In2Ga2PSb3 (R-3m, no. 166) | DFT-PBEsol | min. optical phonon freq. at Γ (imag. as negative) 40.73 1/cm
Co3Pt2NiSi3 (P3m1, no. 156) | DFT-PBEsol | min. optical phonon freq. at Γ (imag. as negative) 80.21 1/cm